First-principles data

crystal; symmetry; theory; quadrupole coupling size (S) [MHz]; highest NQR line (S) [MHz]
Fr2CuVS4; Fddd; r²SCAN+rVV10; 5.69; 3.15